amorphous SiO2 with 4.1 OH per nm², carrying the product of O-H* + Mo(cht)(CO)3 → O-Mo(CO)3(cht·H)*, reaction Mo(CO)3(cht·H)* + H2 → Mo(CO)2(cht·H)(H2)* + CO, 1.45 nm² supercell, gas pressure 10 Pa by transition-state theory on rev-vdW-DF2//r2SCAN+rVV10 (remark: not checked against measurements; from a constrained structure, not a true saddle; one patch of a glass that a learned potential made; the slab has a lower form; with estimated vibrations) -> log10 of the net rate per site in s⁻¹, ignoring competing reactions (150 °C) -12.4, log10 of the net rate per site in s⁻¹, ignoring competing reactions (250 °C) -9.6, log10 of the net rate per site in s⁻¹, ignoring competing reactions (350 °C) -7.7, log10 of the net rate per site in s⁻¹, ignoring competing reactions (450 °C) -6.3
clean tungsten (110) surface, reaction [CH2O]* + Hf(NMe2)4 → NMe2* + [CH2O]Hf(NMe2)3* (Hf(NMe2)4 = tetrakis(dimethylamido)hafnium) at a full inhibitor layer of trimethoxy(propyl)silane (bound by Si(nPr)(OMe)3 → SiC5H13O2* + CH2O* + ½ H2; 2.0 per nm²), 1.48 nm² supercell, gas pressure 10 Pa by transition-state theory on optB88-vdW//r2SCAN+rVV10 (remark: not checked against measurements; an unconfirmed saddle; the product can fall back, so it assumes a further step that takes 1 s; with estimated vibrations) -> log10 of the net rate per site in s⁻¹, ignoring competing reactions (150 °C) -27.1, log10 of the net rate per site in s⁻¹, ignoring competing reactions (250 °C) -25.7, log10 of the net rate per site in s⁻¹, ignoring competing reactions (350 °C) -24.7
clean ruthenium (0001) surface, reaction [C6H15O3Si]* + Ru(PhEt)(Et-chd) → [C6H15O3Si]Ru(PhEt)* + Et-chd (Ru(PhEt)(Et-chd) = (1-ethyl-1,4-cyclohexadiene)(ethylbenzene)ruthenium) at a full inhibitor layer of trimethoxy(propyl)silane (bound by Si(nPr)(OMe)3 → SiC6H15O3* + ½ H2; 1.9 per nm²), 1.57 nm² supercell, gas pressure 10 Pa by transition-state theory on r2SCAN+rVV10 (remark: not checked against measurements; a spectator ligand has slipped on or left its metal; from a constrained structure, not a true saddle; the products lie above the transition state; with estimated vibrations) -> log10 of the net rate per site in s⁻¹, ignoring competing reactions (150 °C) -24.1, log10 of the net rate per site in s⁻¹, ignoring competing reactions (250 °C) -19.5, log10 of the net rate per site in s⁻¹, ignoring competing reactions (350 °C) -16.3
amorphous HfO2 with 6.7 OH per nm², reaction O-H* + Hf(NEtMe)4 → O-Hf(NEtMe)3* + HNEtMe (Hf(NEtMe)4 = tetrakis(ethylmethylamido)hafnium) at a full inhibitor layer of acetylacetone (enol) (bound by Hacac + OH* → C5H7O2* + H2O; 3.3 per nm²), 1.19 nm² cell, gas at 10 Pa by transition-state theory on ωB97M-V//r2SCAN+rVV10 (remark: not checked against measurements; a surface atom is drawn up, over an unknown barrier; an unconfirmed saddle; crowded by its periodic images; one patch of a glass that a learned potential made; with estimated vibrations) -> log10 of the net rate per site in s⁻¹, ignoring competing reactions (150 °C) -20.1, log10 of the net rate per site in s⁻¹, ignoring competing reactions (250 °C) -17.7, log10 of the net rate per site in s⁻¹, ignoring competing reactions (350 °C) -16.0
amorphous Si3N4, surface groups: 4.3 NH2/nm² + 4.3 NH/nm², reaction [C5H7O2]* + Ru(PhEt)(Et-chd) → [C5H7O2]Ru(PhEt)* + Et-chd (Ru(PhEt)(Et-chd) = (1-ethyl-1,4-cyclohexadiene)(ethylbenzene)ruthenium) at a full inhibitor layer of acetylacetone (enol) (bound by Hacac + NH2* → C5H7O2* + NH3; 3.4 per nm²), less one molecule per cell,, 1.16 nm² supercell, gas pressure 10 Pa by transition-state theory on r2SCAN+rVV10 (remark: not checked against measurements; its edge-sharing tetrahedra may be unusually reactive; no saddle was found; one patch of a glass that a learned potential made; the products lie above the transition state; the slab has a lower form; with estimated vibrations) -> log10 of the net rate per site in s⁻¹, ignoring competing reactions (150 °C) -20.9, log10 of the net rate per site in s⁻¹, ignoring competing reactions (250 °C) -16.0, log10 of the net rate per site in s⁻¹, ignoring competing reactions (350 °C) -12.6